Simulation summary

When a substitutional Ti impurity at a lattice site 5.2 Å beneath the (111) surface of Mo is calculated with r2SCAN+rVV10 on rescaled rev-vdW-DF2 geometries (remark: the same calculation in rev-vdW-DF2 missed its lab check on pure metals), the substitution energy (Ti taken from solid Ti, Mo returned to solid Mo) is -0.56 eV.
When the band of the bend of OH bonded to two Hf (the lower in wavenumber of 2 such; one mode per cell) at the reacting site before the step O-H* + AlEt3 → O-AlEt2* + C2H6 on HfO2(-111) (monoclinic, hydroxylated, terminal OH 2.3/nm², bridging OH 2.3/nm²) (simulation cell of 1.3 nm²) is calculated with DFT (PBEsol) (remark: not checked against measurements), the infrared intensity (per cell, field normal to the surface) is 25 km/mol.
We ran r2SCAN ΔSCF on an In atom (with a share of the trapped electrons; neighbours O at 2.14, 2.17 and 2.30 Å; nearest metal Zn at 2.74 Å; 1.99 Å from the defect) at an O vacancy with one H 3.0 Å away (charge -1; as H on metal; the missing O was bonded to 2 Ga and 1 Zn; the metals nearest to the vacant site are Zn at 1.8 Å, In at 2.0 Å, In at 2.5 Å, Ga at 3.3 Å and Ga at 3.5 Å) in non-crystalline In–Ga–Zn oxide with [In]:[Ga]:[Zn] = 2:3:1 (remark: not checked against measurements; a learned potential made the glass; metals trap two of the electrons, and in HSE06 such forms are almost never as stable as charge +1; includes a lasting rearrangement of the glass; without the cell's charged background, about 0.2 eV higher per unit of positive charge) and found that its core-level In 3d binding-energy shift (relative to its element's mean in the defect-free film) is -0.38 eV.
We ran G0W0@ωB97X-D3(BJ)//ωB97X-D3(BJ) on gaseous 1-C6H12 (name: 1-hexene) and found that its binding energy of occupied level 7 (counted from the highest, with levels of like energy grouped) is 14.7 eV, its binding energy of occupied level 8 (counted from the highest, with levels of like energy grouped) is 16.0 eV, its binding energy of occupied level 9 (counted from the highest, with levels of like energy grouped) is 18.6 eV and its binding energy of occupied level 10 (counted from the highest, with levels of like energy grouped) is 19.4 eV.
When Mo-site P at the commensurate tetragonal MoSi2(110)/TiN(111) heterointerface, N-terminated on the TiN side (A = 0.71 nm² per solute, coincidence lattice of 4:9 surface meshes, azimuthal rotation 0.1°, TiN strained by 0.9% and 0.6%) is calculated with RPBE (remark: the same calculation in r2SCAN missed its lab check; an idealized interface, with no sites tried inside the TiN; the fracture surfaces are metastable), the Rice-Wang change in the work of separation per solute atom (negative if embrittling) (solute on the MoSi2 fracture surface) is -2.90 eV.
When an Al atom (in CH3Al; bonded to C, and to 4 W of the surface) of the adsorbed product of the step AlMe2* → AlMe* + Me* (earlier: AlMe3 monomer dissociates at its bond to Me) on clean W(110) surface (adsorbed at a surface density of 0.88 × 10¹⁴ per cm²) is calculated with r2SCAN ΔSCF on r2SCAN+rVV10 geometries (remark: not checked against measurements; the product may have lower forms), the core-level Al 2p3/2 binding-energy shift (relative to Al bonded to 3 C in gaseous AlMe3, after adding the adsorbate-free surface's work function) is -2.62 eV, the initial-state part of the Al 2p3/2 shift (relative to Al bonded to 3 C in gaseous AlMe3, after adding the adsorbate-free surface's work function) is 1.08 eV and the final-state (screening) part of the Al 2p3/2 shift (relative to Al bonded to 3 C in gaseous AlMe3, after adding the adsorbate-free surface's work function) is -3.70 eV.
When a Si vacancy near the interface of SiO2 on relaxed Si0.75Ge0.25(001) (7.9 Å into the Si0.75Ge0.25 from interface 1, at a site bonded to 1 Ge + 3 Si) is calculated with HSE06 hybrid DFT (remark: one site in one model; one charge is only metastable; this method missed its lab check), the vertical level above valence band of Si0.75Ge0.25 (charge +1 to 0) is 0.22 eV, the relaxation energy after the vertical transition (charge +1 to 0) is 0.26 eV, the vertical level above valence band of Si0.75Ge0.25 (charge 0 to +1) is -0.33 eV, the relaxation energy after the vertical transition (charge 0 to +1) is 0.28 eV and the mass-weighted displacement ΔQ between the charge states (+1/0) is 7.8 amu^½ Å.
When the reaction Ga* + 3 F* + HBr(g) → Ga vacancy + GaF2Br(g) + HF(g) at a top Ga atom (originally bonded to 6 F) on GaF3(01-12) (6-fold coordinated site) (cell area 2.01 nm²) is calculated with HSE06-D3(BJ)//r2SCAN+rVV10 (remark: r2SCAN+rVV10 missed its lab check on which materials etch), the overall reaction energy per atom removed is 3.47 eV.